DFT results

Task: estimate the MS0 result for ZrRuGa (P-62m).
Answer: atomic volume 16.3 A^3/atom

Q: What does PET-OMat-S+D3(BJ) (machine-learned potential) give for In<sub>2</sub>BAs<sub>2</sub>Sb (No. 44)?
A: The G<sub>Hill</sub> is 32.80 GPa, the VRH Young's modulus is 83.80 GPa, the ν<sub>VRH</sub> is 0.277, the Vickers hardness (empirical model) is 4.953 GPa, the polycrystalline longitudinal elastic wave velocity v<sub>l</sub> is 4.284 km s⁻¹ and the transverse sound velocity v<sub>t</sub> of the polycrystalline aggregate is 2.378 km s⁻¹.

Q: What does r2SCAN+D3(BJ)-ATM give for Li2ScGaSe4 (I-4, no. 82)?
A: The low-frequency dielectric constant is 7.9.

Task: estimate the LDA result for Al<sub>5</sub>P<sub>4</sub>As (No. 44).
Answer: reciprocal of the direction-averaged inverse hole effective mass 0.436 m_e

Task: estimate the GGA-PBEsol result for KNaSnPbBr6 (R3).
Answer: reciprocal of the direction-averaged inverse hole effective mass 0.430 m_e, G<sub>Hill</sub> 4.97 GPa, VRH Young's modulus 13.75 GPa, elastic stiffness constant C<sub>11</sub> 26.07 GPa, elastic stiffness constant C<sub>12</sub> 17.49 GPa and elastic stiffness constant C<sub>13</sub> 16.83 GPa

Task: estimate the PET-OMat-S (machine-learned potential) result for Sn<sub>3</sub>Ge<sub>6</sub>Si (No. 160).
Answer: elastic stiffness constant C<sub>44</sub> 28.46 GPa, ν<sub>VRH</sub> 0.240, Vickers hardness (empirical model) 4.763 GPa, polycrystalline longitudinal elastic wave velocity v<sub>l</sub> 4.287 km s⁻¹, transverse sound velocity v<sub>t</sub> of the polycrystalline aggregate 2.508 km s⁻¹ and Debye temperature from elastic wave velocities 275.5 K

Task: estimate the r2SCAN+rVV10 result for HfMo<sub>2</sub>Se<sub>2</sub>Te<sub>4</sub> (No. 187).
Answer: volumetric mass density 7.258 g/cc, average nearest-neighbor distance ⟨d<sub>NN</sub>⟩ 2.708 Å, lattice parameter along the a axis 3.582 Å, unit-cell parameter c 21.38 Å and average distance from the Hf site to its 6 nearest neighbors 2.666 Å

Task: estimate the GGA-PBEsol result for CdHg<sub>5</sub>Se<sub>3</sub>Te<sub>3</sub> (No. 156).
Answer: G<sub>Hill</sub> 13.22 GPa, VRH Young's modulus 36.15 GPa, elastic stiffness constant C<sub>11</sub> 63.46 GPa, elastic stiffness constant C<sub>12</sub> 39.35 GPa, elastic stiffness constant C<sub>13</sub> 31.33 GPa and elastic stiffness constant C<sub>33</sub> 76.08 GPa

Q: What does LDA (VWN) give for CsAcO2 (P63/mmc) (remark: doubtful)?
A: The reciprocal of the direction-averaged inverse hole effective mass is 2.021 m_e.

Task: estimate the r2SCAN+SOC result for Au<sub>2</sub>Zn<sub>3</sub> (No. 164).
Answer: atomic volume 17.1 A^3/atom

Q: What does MS-PBEl give for YMgLa<sub>2</sub> (No. 225) (same cell size and shape as CaMgLa<sub>2</sub>)?
A: The DOS near E<sub>F</sub> (about ±0.2 eV) is 1.319 states/eV per atom and the Fermi-surface average of v<sub>F</sub> is 3.061 10⁵ m/s.

Q: What does PET-MAD-S 1.6 (machine-learned potential) give for AcKSe<sub>2</sub> (No. 166) (biaxial ε<sub>∥</sub> = -3%, (0001) plane)?
A: The atomic volume is 32.6 A^3/atom.

Q: What does GGA-PBEsol give for ScTe (No. 187)?
A: The Debye temperature from elastic wave velocities is 319.7 K.

Q: What does r2SCAN+D3(BJ) give for Al<sub>4</sub>GeSiO<sub>10</sub> (No. 38)?
A: The reciprocal of the direction-averaged inverse hole effective mass is 2.093 m_e.

Task: estimate the GGA-PBEsol result for MgYSn<sub>2</sub> (No. 123).
Answer: DOS near E<sub>F</sub> (about ±0.2 eV) 0.468 states/eV per atom and Fermi-surface average of v<sub>F</sub> 6.899 10⁵ m/s

Task: estimate the GGA-PBEsol result for SrCaPt<sub>3</sub>Zn (No. 160) (under an applied pressure of 15 GPa).
Answer: atomic volume 16.9 A^3/atom

Q: What does GGA-PBEsol give for MgMoNi2C (P4/mmm) (at the lattice parameters of MgFeNi2C)?
A: The wavenumber of the lowest-lying optical phonon at the Brillouin zone centre (negative if imaginary) is -241.2 1/cm.

Q: What does r²SCAN give for Mg2AgInSe4 (I-42m) (at 4 GPa)?
A: The lattice parameter along the a axis is 5.961 Å, the unit-cell parameter c is 11.41 Å, the volumetric mass density is 4.809 g/cc, the average nearest-neighbor distance ⟨d<sub>NN</sub>⟩ is 2.530 Å, the minimum first-shell coordination distance d<sub>min</sub> of In is 2.554 Å and the largest In–ligand distance in the first coordination shell is 2.554 Å.

Task: estimate the GGA-PBEsol result for Ti2GeO (R3m) (remark: without LO-TO splitting).
Answer: top zone-centre optical mode 488 1/cm

Q: What does r²SCAN give for Cu<sub>4</sub>Zn<sub>2</sub>Si<sub>2</sub>Se<sub>5</sub>S<sub>3</sub> (No. 1) (remark: doubtful)?
A: The low-frequency dielectric constant is 9.6.

In the lab, Al0.25Ga0.25In0.5P (alloy, F-43m) shows a band gap of 2.25 eV (disordered alloy, at direct-indirect crossover composition).
Task: estimate the HSE06 result for In<sub>2</sub>GaAlP<sub>4</sub> (No. 156).
Answer: theoretical band-gap energy 1.55 eV

Q: What does r²SCAN give for RhPdCuAl (F-43m) (at 3 GPa) (remark: without LO-TO splitting)?
A: The top zone-centre optical mode is 295 1/cm.

Q: What does optB88-vdW give for Cu3Au-type Pt<sub>3</sub>In?
A: The DOS near E<sub>F</sub> (about ±0.2 eV) is 0.814 states/eV per atom and the Fermi-surface average of v<sub>F</sub> is 3.738 10⁵ m/s.

Task: estimate the GGA-PBEsol result for Nb<sub>5</sub>Sn (No. 65).
Answer: DOS near E<sub>F</sub> (about ±0.2 eV) 0.869 states/eV per atom, G<sub>Hill</sub> 53.80 GPa, VRH Young's modulus 146.4 GPa, Drude ħω_p (rms average over x, y and z) 4.036 eV, directionally averaged resistivity–mean free path product 11.78 10⁻¹⁶ Ω m² and ν<sub>VRH</sub> 0.360